harmonic transition-state theory on optB88-vdW//rev-vdW-DF2 run on the reaction Ru(PhEt)(chd)* → Ru(chd)* + PhEt* on Ru(0001) precovered with 5.0 H per nm², 1.59 nm² cell, PhEt: ethylbenzene, chd: 1,3-cyclohexadiene (remark: the same calculation in rev-vdW-DF2 missed its lab check on clean surfaces' barriers; the search may have missed a lower arrangement of the layer; the path may rise further; any barrier to entering the layer is left out; only an estimate, as no saddle converged; may be too fast, as any rise to the separated fragments isn't counted) finished: log10 γ (reaction probability per gas-phase collision with the surface, no blocking by the layer, 300 °C) = 0.0
harmonic transition-state theory on RPBE//rev-vdW-DF2 run on reaction Mo((CH3)3CN)2(N(CH3)2)2* → Mo((CH3)3CN)2(CH3NCH2)(N(CH3)2)* + H* on Mo(110) precovered with 9.1 O per nm², slab cell with a surface area of 1.75 nm² (remark: the barrier may be too high, as the path starts above the reactants' lowest state; the layer rearranges into a higher form than its reference, and a lower one may exist; may be too fast, as any rise to the separated fragments isn't counted) finished: log10 γ (reaction probability per gas-phase collision with the surface, no blocking by the layer, 300 °C) = -33.2
harmonic transition-state theory on RPBE//rev-vdW-DF2 run on reaction Rh(C2H4)2(Cp)* → Rh(cyclo[CCHCHCHCH])(C2H4)2* + H* on Rh(111) precovered with 5.7 NH per nm², slab cell with a surface area of 1.57 nm² (remark: any barrier to entering the layer is left out; may be too fast, as any rise to the separated fragments isn't counted) finished: log10 γ (reaction probability per gas-phase collision with the surface, no blocking by the layer, 300 °C) = -18.3